Computed values

With DFT (PBEsol), we obtain for cubic TiN (Fm$\bar{3}$m) (under [100] uniaxial compressive stress) a compressive load per unit instantaneous area at 12% axial shortening of 142.3 GPa.
With RPBE, we obtain for Al (Fm-3m) (in compression along [100], other stresses relaxed) a compressive load per unit instantaneous area at 11.3% axial shortening of 7.86 GPa, a compressive load per unit instantaneous area at 12% axial shortening of 7.82 GPa, a compressive load per unit instantaneous area at 12.5% axial shortening of 7.57 GPa, a compressive load per unit instantaneous area at 13% axial shortening of 7.18 GPa and a compressive load per unit instantaneous area at 14% axial shortening of 6.05 GPa.
Calculations on HfO2 (P21/c) (baddeleyite structure, axes a < b < c, β = 100°, in compression along [010], other stresses relaxed) with r2SCAN meta-GGA yield a compressive load per unit instantaneous area at 0.8% axial shortening of 2.09 GPa, a compressive load per unit instantaneous area at 2% axial shortening of 4.99 GPa, a compressive load per unit instantaneous area at 4% axial shortening of 10.1 GPa, a compressive load per unit instantaneous area at 6% axial shortening of 15.9 GPa, a compressive load per unit instantaneous area at 8% axial shortening of 22.2 GPa and a compressive load per unit instantaneous area at 9% axial shortening of 25.2 GPa.
Calculations on Co (P63/mmc) (in compression along [10-10], other stresses relaxed) with RPBE yield a compressive load per unit instantaneous area at 7.7% axial shortening of 15.8 GPa, a compressive load per unit instantaneous area at 8% axial shortening of 15.3 GPa, a compressive load per unit instantaneous area at 8.2% axial shortening of 14.7 GPa, a compressive load per unit instantaneous area at 8.5% axial shortening of 12.0 GPa, a compressive load per unit instantaneous area at 9% axial shortening of 8.57 GPa and a compressive load per unit instantaneous area at 10% axial shortening of 0.40 GPa.